DyAgSe2 (P212121) by DFT-r2SCAN → optical dielectric constant 7.74, phonon contribution to the static permittivity 9.17, real part of the refractive index 2.78, birefringence 0.121, electronic zero-frequency reflectivity R(0) 0.222, electronic dipole polarizability 16.4 Å³ per formula unit